CuAl2SeTe3 in P1, No. 1 was studied in HSE06, where its volume per atom equals 28 Å^3/atom. Within PBEsol, Al2GeSe in I-42d (+2% biaxial strain in the (001) plane) is found to have a lowest optical-branch frequency at the BZ center (negative for an imaginary mode) of 81.87 cm-1. Within rVV10, WTeCl4 in P-1, No. 2 is found to have an enthalpy of formation of -0.8 eV atom⁻¹. PdTeI2 in P2_1/m, No. 11 was studied in LDA (remark: doubtful: it includes the strain energy of another functional's geometry), where its enthalpy of formation equals -0.5 eV atom⁻¹. Fe2As2O7 in C2/m was studied in PET-OMat-S (machine-learned potential) (remark: doubtful: it relaxed to a cell whose proportions differ from the given one's by over 8%; without LO-TO splitting), where its highest Γ-point phonon frequency equals 932 cm-1. Within optB88-vdW, TaCdI4 in C2/m is found to have an enthalpy of formation of -0.7 eV atom⁻¹. barium lutetium silver selenide (BaLuAgSe3) in Cmcm, No. 63 was studied in PBEsol, where its bulk modulus B_0 equals 51 GPa. SmSb2O4Br in P4/mmm was studied in r2SCAN, where its magnetic moment equals 0.6 μ_B/atom. Within r2SCAN, lanthanum nickel antimonide (LaNiSb) in F-43m, No. 216 is found to have an elastic modulus C44 of 21.31 GPa, a Poisson's ratio (Hill) of 0.307, an aggregate compressional wave velocity V_P of 4.250 km/s, a polycrystalline transverse sound velocity of 2.241 km/s and a θ_D from elastic constants of 258.8 K. tin zinc oxide (Sn2ZnO3) in C2/m, No. 12 was studied in BEEF-vdW, where its enthalpy of formation equals -1.1 eV atom⁻¹. Within PET-OMAD-S (machine-learned potential), rhenium boride (ReB2) in R-3m, No. 166 (+1.6% biaxial strain parallel to (10-10), zero out-of-plane strain) (remark: without LO-TO splitting) is found to have a highest Γ-point phonon frequency of 902 cm-1. Within HISS, LiInSSe in I2_12_12_1, No. 24 (uniaxial strain ε = +3% along [100]) is found to have a theoretical VBM–CBM gap of 3.3 eV.